Calculated properties

| compound | space group | functional | remark | mean electronic dielectric constant ε_∞ | long-wavelength index of refraction (isotropic average) |
|---|---|---|---|---|---|
| SnPtS2Se2 | Pm | PBE+D3(BJ) | doubtful | 16.74 | 4.092 |